Simulation summary

crystal  space group  system  functional  remark  result
Y2TeH4  R-3m  -  HSEsol  -  calculated band gap 1.66 eV
AgAuSn2  P4/mmm  on the lattice of AgInSn2  PBEsol  without LO-TO splitting  highest zone-center phonon frequency 77 cm⁻¹